First-principles data

According to scalar-relativistic Hartree-Fock, an isolated pair of neutral Nb and Pd atoms (lowest electronic state found, spin-unrestricted) (remark: unlike r2SCAN's) has a net number of unpaired spins (0.4 Å apart) of 3, a net number of unpaired spins (0.45 Å apart) of 3 and a net number of unpaired spins (0.7 Å apart) of 5.

At the scalar-relativistic MP2 level, a neutral Ca atom interacting with a neutral La atom in vacuum (most stable electronic state found within the spin-unrestricted approach) (remark: less sure, as one determinant describes the pair poorly; unlike r2SCAN's) shows a net number of unpaired spins (2.2 Å apart) of 1 and a net number of unpaired spins (2.4 Å apart) of 1.

According to scalar-relativistic CCSD(T), an isolated pair of neutral O and Ta atoms (lowest electronic state found, spin-unrestricted) (remark: unlike r2SCAN's) has a net number of unpaired spins (0.8 Å apart) of 3.

According to scalar-relativistic LDA, a neutral O atom interacting with a neutral Si atom in vacuum (most stable electronic state found within the spin-unrestricted approach) (remark: unlike r2SCAN's) has a net number of unpaired spins (0.1 Å apart) of 2.

At the scalar-relativistic ωB97M-V level, an isolated pair of neutral Ca and Ge atoms (lowest electronic state found, spin-unrestricted) (remark: unlike r2SCAN's) shows a net number of unpaired spins (0.45 Å apart) of 2, a net number of unpaired spins (0.5 Å apart) of 2 and a net number of unpaired spins (0.9 Å apart) of 0.00.

According to scalar-relativistic r2SCAN, an isolated pair of neutral N and Te atoms (lowest electronic state found, spin-unrestricted) has a net number of unpaired spins (1.6 Å apart) of 1 and a net number of unpaired spins (1.8 Å apart) of 1.

At the scalar-relativistic r2SCAN level, an isolated pair of neutral Sc and Ta atoms (lowest electronic state found, spin-unrestricted) (remark: spin-contaminated, so the true ground state's may differ) shows a net number of unpaired spins (1.3 Å apart) of 0.00, a net number of unpaired spins (1.4 Å apart) of 0.00, a net number of unpaired spins (1.5 Å apart) of 0.00 and a net number of unpaired spins (1.6 Å apart) of 0.00.

At the scalar-relativistic r2SCAN level, a neutral Sb atom interacting with a neutral I atom in vacuum (most stable electronic state found within the spin-unrestricted approach) shows a net number of unpaired spins (0.35 Å apart) of 2, a net number of unpaired spins (0.4 Å apart) of 2, a net number of unpaired spins (0.45 Å apart) of 2, a net number of unpaired spins (0.5 Å apart) of 2, a net number of unpaired spins (0.6 Å apart) of 2 and a net number of unpaired spins (0.7 Å apart) of 4.

At the scalar-relativistic r2SCAN level, a neutral Zn atom interacting with a neutral Ru atom in vacuum (most stable electronic state found within the spin-unrestricted approach) shows a net number of unpaired spins (0.3 Å apart) of 0.00, a net number of unpaired spins (0.35 Å apart) of 0.00, a net number of unpaired spins (0.4 Å apart) of 2, a net number of unpaired spins (0.45 Å apart) of 0.00, a net number of unpaired spins (0.5 Å apart) of 0.00 and a net number of unpaired spins (0.6 Å apart) of 0.00.

According to scalar-relativistic ωB97M-V, a neutral C atom interacting with a neutral W atom in vacuum (most stable electronic state found within the spin-unrestricted approach) (remark: unlike r2SCAN's) has a net number of unpaired spins (0.6 Å apart) of 0.00.

According to scalar-relativistic r2SCAN, a neutral Al atom interacting with a neutral Ga atom in vacuum (most stable electronic state found within the spin-unrestricted approach) has a net number of unpaired spins (0.5 Å apart) of 0.00, a net number of unpaired spins (0.6 Å apart) of 2, a net number of unpaired spins (0.7 Å apart) of 0.00, a net number of unpaired spins (0.8 Å apart) of 2, a net number of unpaired spins (0.9 Å apart) of 2 and a net number of unpaired spins (1 Å apart) of 2.

At the scalar-relativistic r2SCAN level, an isolated pair of neutral Kr and Sr atoms (lowest electronic state found, spin-unrestricted) shows a net number of unpaired spins (1.3 Å apart) of 4, a net number of unpaired spins (1.4 Å apart) of 0.00, a net number of unpaired spins (1.5 Å apart) of 0.00, a net number of unpaired spins (1.6 Å apart) of 0.00, a net number of unpaired spins (1.8 Å apart) of 0.00 and a net number of unpaired spins (2 Å apart) of 0.00.